| compound | symmetry | case | method | remark | defect formation energy at mid-gap [eV] |
|---|---|---|---|---|---|
| Ca2TiO4 | Pnma | O vacancy, site 4c at 0.05 0.25 0.72, in the growth that favours it most | r2SCAN with HSE06 band edges | further charges may be stable | 0.49 |
| GeSi2O6 | C2/c | Ge-on-Si antisite defect (GeSi), in the growth that favours it most | r2SCAN with HSE06 band edges | further charges may be stable | 0.43 |